DFT results

ZrCuB (Pmmm)
functional: r²SCAN
mass per unit volume: 7.16 g cm⁻³
crystal binding energy relative to isolated atoms: 5.84 eV atom⁻¹
density of states at the Fermi level: 0.24 per eV per atom

Mo<sub>2</sub>Be<sub>3</sub>Si (P6<sub>3</sub>/mmc)
functional: r²SCAN
enthalpy of formation: -0.39 eV atom⁻¹